Compound & Case & Functional & Result \\
\hline
planar-constrained hexagonal h-GaN with 8.33% of the cations replaced by Sr and 8.33% by Hf & zero external stress, random alloy modelled by one Ga$_{40}$Sr$_{4}$Hf$_{4}$N$_{48}$ SQS & r²SCAN+rVV10 & effective coordination number of Ga 3.6; mean bond length at Ga sites 1.964 Å; effective coordination number of Sr 4.7; mean bond length at Sr sites 2.370 Å; effective coordination number of Hf 4.7; mean bond length at Hf sites 2.104 Å \\
Li+Si co-substituted GaN in the zinc blende structure (cation site fractions: Li 2.08%, Si 4.17%) & zero external stress, random alloy modelled by one Ga$_{45}$Si$_{2}$LiN$_{48}$ SQS & r²SCAN+rVV10 & effective coordination number of Ga 4.0; mean bond length at Ga sites 1.941 Å; effective coordination number of Li 4.0; mean bond length at Li sites 2.009 Å; effective coordination number of Si 4.0; mean bond length at Si sites 1.778 Å \\
wz-GaN:Li,Ta with 4.17% Li and 4.17% Ta as percentages of all cation sites & zero external stress, random alloy modelled by one Ga$_{44}$Li$_{2}$Ta$_{2}$N$_{48}$ SQS & r²SCAN+rVV10 & effective coordination number of Ga 3.9; mean bond length at Ga sites 1.943 Å; effective coordination number of Li 3.9; mean bond length at Li sites 2.037 Å; effective coordination number of Ta 4.0; mean bond length at Ta sites 1.944 Å \\